Calculated properties

## Cl1 H1 N1 (#3)
r²SCAN+rVV10 results
E_f: -0.10 eV per atom

## Br2 Cr1 K4 P2 (#10)
r²SCAN+rVV10 results
E_f: -1.09 eV per atom